Simulation summary

According to r²SCAN, ThRbF5 (No. 63) has a ΔE_f of -4.03 eV atom⁻¹.

At the r2SCAN+U level, CoCs3O4 (No. 12) shows a density of 4.51 g/cm3.